a free-standing HfO<sub>2</sub> slab (parent phase: polar orthorhombic Pca21, orientation: (010), cation layers: 6) (polar axis c, at +3% biaxial strain, bare) was studied in r²SCAN+rVV10 (remark: not checked against measurements; it may have no barrier to the lower form; only metastable), where its mean bond length of O bound to 2 cations (at the surface) equals 1.97 Å, its mean Bader charge of O bound to 2 cations (at the surface) equals -1.21 e, its mean bond length of O bound to 4 cations (at the surface) equals 2.25 Å and its mean Bader charge of O bound to 4 cations (at the surface) equals -1.37 e.

Within r²SCAN+rVV10, a free-standing (100) film of 6 cation layers cut from polar orthorhombic (Pca21) ZrO2 (polar axis c, with 2 H2O taken up on each face per 26 Å² cell) (remark: not checked against measurements) is found to have a mean bond length of O bound to 2 cations (at the surface) of 2.02 Å, a mean Bader charge of O bound to 2 cations (at the surface) of -1.26 e, a mean bond length of O bound to 3 cations (at the surface) of 2.14 Å, a mean Bader charge of O bound to 3 cations (at the surface) of -1.34 e, a mean bond length of OH bound to 2 cations (at the surface) of 2.21 Å and a mean Bader charge of OH bound to 2 cations (at the surface) of -0.70 e.

Within r²SCAN+rVV10, a free-standing Hf<sub>0.5</sub>Zr<sub>0.5</sub>O<sub>2</sub> slab (parent phase: polar orthorhombic Pca21, orientation: (111), cation layers: 3) (polar axis c, Hf and Zr in alternate planes, 1×2 cell, with 1 × (O²⁻ added on the positive face and O²⁻ taken off on the negative face) per 91 Å² cell) (remark: not checked against measurements) is found to have a mean bond length of O bound to 2 cations (at the polarization's positive face) of 2.01 Å, a mean Bader charge of O bound to 2 cations (at the polarization's positive face) of -1.26 e, a mean bond length of O bound to 3 cations (at the polarization's positive face) of 2.14 Å, a mean Bader charge of O bound to 3 cations (at the polarization's positive face) of -1.33 e, a mean bond length of O bound to 4 cations (at the polarization's positive face) of 2.22 Å and a mean Bader charge of O bound to 4 cations (at the polarization's positive face) of -1.34 e.

a free-standing (100)-cut membrane of rutile-structured TiO<sub>2</sub> (P42/mnm) comprising 6 cationic layers (at +2% biaxial strain, bare) was studied in r²SCAN+rVV10 (remark: not checked against measurements), where its mean bond length of O bound to 2 cations (at the surface) equals 1.84 Å, its mean Bader charge of O bound to 2 cations (at the surface) equals -1.07 e, its mean bond length of O bound to 3 cations (at the surface) equals 2.00 Å and its mean Bader charge of O bound to 3 cations (at the surface) equals -1.19 e.